We ran HSE06 ΔSCF on an added In atom (bonded to 5 O at 2.01 to 2.13 Å; 5.1 Å into the amorphous Al2O3 from the interface) at In on Al's site (charge 0; 5.1 Å into the amorphous Al2O3 from the interface) in a stack of amorphous Al2O3 on amorphous InGaZnO4 (remark: atoms' shifts narrowly missed their lab check; one small model of the interface) and found that its difference of the In 3d binding energy from that of gaseous InCl3 (the solid's counted on a scale that puts the mean O 1s line of the amorphous Al2O3 at 531 eV, and the gas's from the vacuum level) is -8.85 eV.